Computed values

Q: What does harmonic transition-state theory on RPBE//rev-vdW-DF2 give for the reaction CCH2CHC* + O* → CCHCHC* + OH* on Ir(211)?
A: The log10(k_f/s⁻¹) at 200 °C, per site at unit coverages is -2.3, the log10(k_f/s⁻¹) at 300 °C, per site at unit coverages is 0.4, the log10(k_f/s⁻¹) at 400 °C, per site at unit coverages is 2.3 and the log10(k_rev/s⁻¹) at 300 °C, per site at unit coverages is 1.0.

Q: What does harmonic transition-state theory on RPBE//rev-vdW-DF2 give for CH₃I* → CH₃* + I* on the N-terminated ε-TaN(101̄1) surface?
A: The log10(k_1/s⁻¹), forward step, T = 200 °C is 6.6, the log10(k_1/s⁻¹), forward step, T = 300 °C is 7.7, the log10(k_1/s⁻¹), forward step, T = 400 °C is 8.4, the log10(k_rev/s⁻¹) at 300 °C, per site at unit coverages is -10.7 and the log10 of the reactive sticking coefficient at 300 °C is -1.3.